DFT results

Compound	Space group	Method	Shear modulus μ [GPa]	E-modulus [GPa]
Ta4Re3Pd	P4/mmm	r²SCAN	115	303
LiLaCo2O5	P2_1/m, #11	r²SCAN	64	169
KSnO(AsO4)	Pna2_1, #33	r²SCAN	41	104
Sr11Mg24Sb24	R-3, #148	r²SCAN	23	59
IrCuGe2	Pnnm	r²SCAN	68	178
Li3Sn	Fm-3m, #225	r²SCAN	21	51
Ti4Sb2Se3S8	P3	r2SCAN+rVV10	13	34
KLi9Ba17Sc9Ge12Si6	Pmm2, #25	r2SCAN+rVV10	20	51